{"compound": "otherwise H-covered Si(110)", "system": "reaction SiH3Cl(g) → SiH2Cl* + H* (dissociative adsorption) at two top atoms that surface each other across a trough (bare Si and bare Si), 1.25 nm² cell", "method": "transition-state theory on rev-vdW-DF2//r²SCAN+rVV10", "remark": "r2SCAN+rVV10 missed its lab check on barriers", "log10 of the rate of crossing the barrier in s⁻¹ (from the gas at 1 Torr, per free site, 400 °C)": 3.6, "log10 of the rate of crossing the barrier in s⁻¹ (from the gas at 1 Torr, per free site, 600 °C)": 3.4, "log10 of the rate of crossing the barrier in s⁻¹ (from the gas at 1 Torr, per free site, 800 °C)": 3.3, "log10 of the rate of crossing the barrier in s⁻¹ (from the gas at 1 Torr, per free site, 1000 °C)": 3.3}
{"compound": "amorphous SiO2 with an OH coverage of 4.1 nm⁻²", "system": "etch step (*O)2SiF2 + HCl(g) → (*O)SiClF2 + *OH (HCl breaking the Si-O back bond; once the site has reacted with 1 HF), initial bond lengths at one Si site: Si–F 1.57 and 1.58 Å, Si–O 1.59 and 1.61 Å, cell area 1.45 nm²", "method": "transition-state theory on HSE06-D3(BJ)//r²SCAN+rVV10", "remark": "r2SCAN+rVV10 missed its lab check on barriers; one patch of a glass that a learned potential made; one site of one small amorphous model; the surface is metastable, as it has a lower form", "log10 of the rate of crossing the barrier in s⁻¹ (from the gas at 1 Torr, per free site, 25 °C)": -14.6, "log10 of the rate of crossing the barrier in s⁻¹ (from the gas at 1 Torr, per free site, 250 °C)": -7.4, "log10 of the rate of crossing the barrier in s⁻¹ (from the gas at 1 Torr, per free site, 600 °C)": -3.4, "log10 of the rate constant of crossing the barrier in s⁻¹ (from the adsorbed state, 25 °C)": -12.1, "log10 of the rate constant of crossing the barrier in s⁻¹ (from the adsorbed state, 250 °C)": -1.9, "log10 of the rate constant of crossing the barrier in s⁻¹ (from the adsorbed state, 600 °C)": 3.5}